{"formula": "RuSi", "sg": "Pm-3m", "case": "in tension along [211], other stresses relaxed", "xc": "RPBE", "remark": "not checked against measurements; in r2SCAN an instability sets in before the peak", "engineering tensile strain at the peak stress [%]": 22.5}